Simulation summary

Crystal; Symmetry; System; Method; Near-Fermi-level density of states (DOS, window half-width ≈ 0.4 eV) [states/eV per atom]; Spin polarization near the Fermi level [%]; max. atomic spin moment ms [μ_B]
V4Pd4AgAu3; C2; -0.5% biaxial strain parallel to (001); r2SCAN; 0.841; 42.02; 1.714